DFT results

Formula  Space group  System  Functional  Defect's acceptor level, above the valence-band top [eV]  Defect's deepest level, from the nearer band edge [eV]
KTaSi2O7  P4/mbm  B on Si's site  r2SCAN, against HSE06's band edges  1.49  1.49